Ta3Mn3Co3AlGa2 (Imm2); DFT (PBEsol); cell volume per atom: 13 Å3/atom
trigonal Mg1 Pb2 S2 Se1 (P-3m1); DFT (PBEsol) (remark: without LO-TO splitting); ω_max(Γ): 245 1/cm
monoclinic Al1 Mo6 Ti1 (C2/m); TM; density of states within about 0.4 eV of the Fermi energy: 0.730 states/eV per atom
ilmenite CdSnO₃ (R-3), substitutional hafnium impurity at the tin site, site fraction 1/8; DFT (PBEsol); substitution energy: -5.0 eV
Ti6CBi2 (I4/mmm), (101) surface, 4.8 Å film; WC; work function: 3.7 eV
Li2ZnSi (P63/mmc), (0001) surface, 8.1 Å film; r2SCAN+D3(BJ); density of states within about 0.2 eV of the Fermi energy: 0.097 states/eV per atom
monoclinic Pt2 Y3 Zn9 (C2/m), neutral vacancy on the zinc sublattice (8-fold site), 28-atom supercell, elemental reference states; MACE-MPA-0 (machine-learned potential); formation enthalpy: 0.9 eV
tetragonal O4 Rb2 Te1 (I4/mmm), neutral vacancy on the rubidium sublattice, 35 atoms per supercell; hybrid DFT (HSE06); computed largest energy gap near the Fermi level: 2.563 eV; computed highest occupied to lowest unoccupied eigenvalue gap: 0.000 eV; net spin magnetic moment per cell: 1 Bohr magnetons; highest spin magnetic moment among all atomic sites: 0.102 Bohr magnetons
tetragonal Al3 Ni2 Pd1 (P4/mmm); DFT (PBEsol); cell volume per atom: 13 Å3/atom
cubic Co1 Fe1 Ga1 Ti1 (F-43m), neutral iron antisite on the cobalt site, 32-atom supercell, elemental reference states; PET-OMat-S (machine-learned potential); formation enthalpy: 0.3 eV
trigonal Al3 Fe8 Nb1 (P3m1), neutral vacancy on the aluminum sublattice (next to 3 Al, 12 Fe and 1 Nb), 36-atom supercell, elemental reference states; SevenNet-l3i5 (machine-learned potential); formation enthalpy: 2.8 eV
triclinic B1 O3 Sb1 (P-1), atomically thin sheet, number of layers: 4; rVV10; conduction-band effective mass: 1.42 mₑ
orthorhombic Ga2 N1 P1(110) (Pmc2₁), 15.2 Å thick film; r2SCAN+D3(BJ)-ATM; CBM depth below vacuum: 4.1 eV
Zr3IrRh2Zn3 (P31m), neutral Rh vacancy, 27-atom cell, from the pure elements; r2SCAN+SOC (remark: doubtful: it includes the strain energy of another functional's geometry); formation enthalpy: 2.6 eV
RbKAuSb (P21/m), neutral Rb vacancy, 32-atom cell; r2SCAN+D4 (remark: doubtful: the result may have an error that comes from the set-up or the analysis); highest spin magnetic moment among all atomic sites: 0.078 Bohr magnetons
Mo2 S2 Se1 Te1, atomically thin sheet; hybrid DFT (HSE06) (remark: doubtful); CBM depth below vacuum: 3.6 eV
orthorhombic Mo1 Nb2 W2(010) (Fmm2), 4.5 Å thick film; DFT (PBEsol); work function: 4.6 eV
monoclinic Ga5 In3 N8 (Cm), substitutional zinc impurity at the indium site (site 2 of 3), site fraction 1/6; DFT (r2SCAN); substitution energy: 1.3 eV
rhombohedral Ca4 Hf1 N8 Nb3 (R-3m); vdW-DF3-opt1; enthalpy of formation: -1.6 eV atom⁻¹
tetragonal Co3 Sc4 Zn1 (P4/mmm), substitutional cadmium impurity at the zinc site, site fraction 1/4; DFT (PBEsol); density of states within about 0.4 eV of the Fermi energy: 0.589 states/eV per atom; spin polarization near the Fermi level: 8.14 %; highest spin magnetic moment among all atomic sites: 0.409 Bohr magnetons
Ti2TaSn (P4/mmm), (110) surface, 9.6 Å film; DFT (PBEsol); density of states within about 0.2 eV of the Fermi energy: 1.084 states/eV per atom
orthorhombic Bi2 Ti1(100) (Fddd), 5.7 Å thick film; DFT (r2SCAN); density of states within about 0.2 eV of the Fermi energy: 0.560 states/eV per atom
SrPbZr3O8 (Cm); vdW-DF3-opt1; cell volume per atom: 15 Å3/atom
AlB2-type MgB2 (P6/mmm), Re substituting for Mg, 1 in 24; DFT (PBEsol); substitution energy: -0.7 eV